Simulation summary

[SevenNet-0 (machine-learned potential)] Hf₂ZrSn₃Se₁₂, nanosheet: mixing energy relative to isostructural HfSnSe₄ and ZrSnSe₄ sheets = 0.124 meV atom⁻¹
[DFT-PBE] HfZrSn₂Se₈, nanosheet (remark: doubtful: it includes the strain energy of another functional's geometry): mixing energy relative to isostructural HfSnSe₄ and ZrSnSe₄ sheets = 0.054 meV atom⁻¹